Calculated properties

C₂₀H₂₄F₆N₆O₂Si in P1̄ by r²SCAN+rVV10 → 44 component of the elastic stiffness tensor in Voigt notation 9.2 GPa, 55 component of the elastic stiffness tensor in Voigt notation 4.3 GPa, 66 component of the elastic stiffness tensor in Voigt notation 3.5 GPa, 14 component of the elastic stiffness tensor in Voigt notation -0.1 GPa, 15 component of the elastic stiffness tensor in Voigt notation -0.6 GPa, 16 component of the elastic stiffness tensor in Voigt notation 0.3 GPa
Al₄ZnBa₂Si₃ in P4̄m2 by r2SCAN → reflection dip wavelength λ_dip 440 nm, dip reflectance 53 %
SnMn₃O₆ in Pc by r²SCAN+U → per-atom electron population of the occupied Mn(3d) states 5.0, VBM-referenced center of mass of the occupied Mn 3d partial DOS -3.43 eV, per-atom electron population of the occupied Sn(5s) states 0.6, VBM-referenced center of mass of the occupied Sn 5s partial DOS -7.60 eV, per-atom electron population of the occupied Sn(5p) states 0.9, VBM-referenced center of mass of the occupied Sn 5p partial DOS -5.23 eV
Ba3Ca2Mg7 in R-3m by r2SCAN → calculated band gap E_g 0.00 eV